DFT results

When Ga5Cu4Ca2 [Immm] is calculated with DFT-r2SCAN, the 3d-projected electron count per Cu site in the occupied bands is 9.7, the DOS-weighted average of E − EF over occupied Cu 3d states is -3.36 eV, the 4s-projected electron count per Ga site in the occupied bands is 1.2, the DOS-weighted average of E − EF over occupied Ga 4s states is -6.73 eV, the 4p-projected electron count per Ga site in the occupied bands is 2.7 and the DOS-weighted average of E − EF over occupied Ga 4p states is -3.14 eV. We ran DFT-r2SCAN on Sn5In4 [C2/m] and found that its interband imaginary permittivity ε″ at 3 eV is 6.2 and its interband imaginary permittivity ε″ at 5 eV is 2.0. In experiments on CdSb (Pbca), the electron mass is 0.15 m_e. When CdSb [Pbca] is calculated with r2SCAN+rVV10, the me* is 0.16 m_0. When AuRh4Sr2Sb3 [P-4m2] is calculated with DFT-r2SCAN, the volume per atom is 21.7 Å³ per atom. We ran r2SCAN+rVV10 shifted to the HSE06 gap on Ag(NO3)2 [C2/c] and found that its calculated blueshift of the absorption onset from the bandgap is 0.00 eV, its E_onset (direct absorption, α = 10/μm) is 1.75 eV, its α_direct at λ = 589 nm is 64 per μm and its ideal solar cell efficiency for a 0.5 μm thick absorber with direct absorption only is 31.5 %. When Zn5Pt6Hf [Cmmm] is calculated with DFT-r2SCAN, the N(EF) including spin-orbit coupling is 0.20 per eV per atom and the cohesive energy with SOC is 4.41 eV per atom. When Ta4Nb5V [P4/mmm] is calculated with DFT-r2SCAN, the formation energy from the elements is 0.01 eV per atom. When MgPtGa2 [Cmcm] is calculated with DFT-r2SCAN, the wavelength of the reflectance dip is 490 nm and the dip reflectivity R_dip is 49 %. We ran DFT-r2SCAN on InZn3Pd12 [P4/mmm] and found that its indium electric field gradient (Vzz) is 0.21 ×10²¹ V/m², its quadrupole asymmetry parameter for indium is 0.00, its In quadrupolar coupling magnitude is 4.00 MHz and its max. NQR freq. (In) is 0.666 MHz. We ran DFT-r2SCAN on Ca2AgAu [Amm2] and found that its interband imaginary permittivity ε″ at 0.5 eV is 37, its interband imaginary permittivity ε″ at 0.75 eV is 41, its interband imaginary permittivity ε″ at 1 eV is 27, its interband imaginary permittivity ε″ at 1.25 eV is 17, its interband imaginary permittivity ε″ at 1.5 eV is 12 and its interband imaginary permittivity ε″ at 2 eV is 11. We ran r2SCAN+U on NiMgO3 [Pnma] and found that its 3d-projected electron count per Ni site in the occupied bands is 8.0, its DOS-weighted average of E − E_VBM over occupied Ni 3d states is -3.81 eV, its 2p-projected electron count per O site in the occupied bands is 5.1 and its DOS-weighted average of E − E_VBM over occupied O 2p states is -2.70 eV. When Ag3CuBa2Sb4 [P-4m2] is calculated with r2SCAN+rVV10, the ħω_p is 4.36 eV, the RMS Fermi velocity is 7.68 ×10⁵ m/s, the ρ0 × λ is 21.6 ×10⁻¹⁶ Ω m², the smallest principal plasma frequency is 1.99 eV, the ωp,max is 5.15 eV and the product of resistivity and electron mean free path along the most favourable axis is 16.0 ×10⁻¹⁶ Ω m². When the 193Ir Mössbauer spectrum of EuIrIn4 [Cmcm] is calculated with DFT-r2SCAN, the Ir isomer shift relative to Ir metal is -0.08 mm/s. We ran DFT-r2SCAN on NiMg8Li2 [C2/m] and found that its interband imaginary permittivity ε″ at 3 eV is 6.2 and its interband imaginary permittivity ε″ at 5 eV is 1.2. When InRh3Ge2 [P63/mmc] is calculated with DFT-r2SCAN, the single-crystal elastic constant C11 is 271 GPa, the single-crystal elastic constant C12 is 132 GPa, the single-crystal elastic constant C13 is 138 GPa, the single-crystal elastic constant C33 is 155 GPa and the single-crystal elastic constant C44 is 70.4 GPa. When Pt2YSi2 [P4/nmm] is calculated with DFT-r2SCAN, the yttrium electric field gradient (Vzz) is 2.59 ×10²¹ V/m² and the quadrupole asymmetry parameter for yttrium is 0.00.